First-principles data

- LaNiN (P42/mmc): anisotropic Eliashberg theory in PBEsol superconducting temperature by anisotropic Eliashberg theory 0.9 K
- GaGeSe (R-3m): r²SCAN+rVV10 magnetic moment 0.0 μB/atom
- MgNiO3 (R-3): r2SCAN (remark: without LO-TO splitting) highest zone-center phonon 692 cm-1
- hafnium monohydride (R-3m): r2SCAN magnetic moment 0.0 μB/atom